Computed values

According to r²SCAN on HSE06 geometries, a Be_Si-Mg_Si pair in 4H-SiC (4H polytype, charge -1, spin 1/2, on the hexagonal site of Si and the hexagonal site of Si, about C1 symmetry, nucleus: C with 4 Si at 1.88 to 1.91 Å, 2.89 Å from the atom with the most spin) (remark: may be spin-contaminated) has a net spin on the atom (in its Voronoi cell) of 0.085 electrons.
According to r²SCAN on HSE06 geometries, an Y_Hf-Hᵢ pair in hafnium oxide (HfO₂) in Pca2₁ (charge -1, spin 1/2, about C1 symmetry, nucleus: Y with 7 O at 2.19 to 2.36 Å and 1 H at 2.39 Å, part of the defect, 2.39 Å from the atom with the most spin) (remark: this charge is never the stable one; the electron may be partly the host's own) has a net spin on the atom (in its Voronoi cell) of -0.004 electrons.